{"compound": "LaZnGe2", "space_group": "Cmcm", "method": "SevenNet-l3i5 (machine-learned potential)", "lowest optical phonon at the zone centre (negative if imaginary) [cm⁻¹]": 40.93}
{"compound": "Y3Cu8Ga", "space_group": "Cm", "system": "Ta substituting for Y (next to 12 Cu, 1 Ga and 3 Y), 1 in 9", "method": "r²SCAN+SOC", "remark": "doubtful: it includes the strain energy of another functional's geometry", "substitution energy [eV]": 1.89}
{"compound": "MgAu5Cu4", "space_group": "P4/mmm", "system": "Cu_Mg^{×} defect, 40-atom host supercell", "method": "DFT-r2SCAN", "density of states within about 0.4 eV of the Fermi level [states/eV per atom]": 0.278}
{"compound": "FePt2Ni", "space_group": "P4/mmm", "method": "DFT-PBEsol", "density of states within about 0.4 eV of the Fermi level [states/eV per atom]": 0.956, "spin polarisation near the Fermi level [%]": -50.68, "largest spin moment on one atom [μB]": 3.174}
{"compound": "CdZn2Se3", "space_group": "I-4m2", "method": "MN15", "theoretical widest gap near the Fermi level [eV]": 3.091, "theoretical gap between filled and empty levels [eV]": 3.091}
{"compound": "NiAs-type nickel polonide", "method": "DFT (LDA)", "volume [Å³ per atom]": 19.6}
{"compound": "zirconium diiodide", "system": "V_I^{×} defect (site 1 of 2) in a sheet, 36-atom host supercell", "method": "DFT-PBEsol", "net spin moment of the cell [μB]": 1, "largest spin moment on one atom [μB]": 0.237}
{"compound": "CuH3NCl", "space_group": "I213", "system": "neutral N-on-Cl antisite, 48-atom cell", "method": "DFT-HSE06", "theoretical gap between filled and empty levels [eV]": 2.271, "net spin moment of the cell [μB]": 2, "largest spin moment on one atom [μB]": 1.104}
{"compound": "Zr5Te4", "space_group": "I4/m", "system": "(001) surface plane, d_slab = 7.6 Å", "method": "DFT-r2SCAN", "mean distance to the nearest neighbour [Å]": 2.867, "distance between the film's outermost nuclei [Å]": 6.229, "shortest distance between two atoms [Å]": 2.796}
{"compound": "In5GaP4Sb2", "space_group": "P3m1", "system": "V_In^{×} defect (site 5 of 5), 36-atom cell, chemical potentials of the pure elements", "method": "vdW-DF", "remark": "doubtful: it includes the strain energy of another functional's geometry", "defect formation energy [eV]": 0.12}
{"compound": "NbW2Ta", "space_group": "Immm", "method": "PET-OMat-S (machine-learned potential)", "shear modulus (Hill average) [GPa]": 66.88, "Young's modulus (Hill average) [GPa]": 183.2, "Poisson's ratio (Hill average)": 0.369, "longitudinal speed of sound in a polycrystal [km/s]": 4.547, "transverse speed of sound in a polycrystal [km/s]": 2.071, "elastic Debye temperature [K]": 269.9}
{"compound": "Ca2SnS4", "space_group": "Pbam", "system": "H_i^{×} defect, 28-atom cell, chemical potentials of the pure elements", "method": "DFT-r2SCAN", "defect formation energy [eV]": 0.82}
{"compound": "Al5P4Sb", "space_group": "Cm", "system": "neutral P interstitial, 30-atom cell, from the pure elements", "method": "DFT-r2SCAN", "defect formation energy [eV]": 3.00}
{"compound": "BaPt2GeBi", "space_group": "P21/m", "system": "(100) surface plane, d_slab = 19.1 Å", "method": "HISS", "work function [eV]": 3.69}
{"compound": "Cs2HgBr", "space_group": "Cmcm", "method": "PET-MAD-S 1.6 (machine-learned potential)", "shear modulus (Hill average) [GPa]": 4.91, "Young's modulus (Hill average) [GPa]": 12.23, "Poisson's ratio (Hill average)": 0.245, "longitudinal speed of sound in a polycrystal [km/s]": 1.805, "transverse speed of sound in a polycrystal [km/s]": 1.049, "elastic Debye temperature [K]": 93.54}
{"compound": "Hf5Se4", "space_group": "I4/m", "method": "HSE12", "theoretical band gap [eV]": 0.00}
{"compound": "Ca3GaN", "space_group": "Pm-3m", "method": "DFT (LDA)", "density of states within about 0.4 eV of the Fermi level [states/eV per atom]": 0.718}
{"compound": "RuN2", "space_group": "Pnnm", "system": "(100) surface, 6.1 Å film", "method": "HSEsol+SOC", "remark": "doubtful", "work function [eV]": 4.80}
{"compound": "CaZnAsCl", "space_group": "R-3m", "method": "DFT (LDA)", "energy of formation [eV per atom]": -1.43}
{"compound": "La5Pd2Al", "space_group": "Fmmm", "method": "DFT-PBEsol", "density of states within about 0.4 eV of the Fermi level [states/eV per atom]": 1.180}
{"compound": "K2H2AlOF5", "space_group": "Cmcm", "system": "Sn_Al defect, 1 out of 4", "method": "DFT-r2SCAN", "net spin moment of the cell [μB]": 1}
{"compound": "Ca2Ga2O5", "space_group": "Ima2", "method": "DFT-HSE06", "theoretical widest gap near the Fermi level [eV]": 4.034, "theoretical gap between filled and empty levels [eV]": 4.034}
{"compound": "Rh3Cu4", "space_group": "I4/mmm", "system": "(110) surface plane, d_slab = 7.5 Å", "method": "DFT (LDA)", "work function [eV]": 5.16}
{"compound": "CaHgI2", "space_group": "R-3m", "system": "(11-20) surface plane, d_slab = 19.7 Å", "method": "DFT (LDA)", "remark": "doubtful: it includes the strain energy of another functional's geometry", "surface energy [J/m²]": 0.18}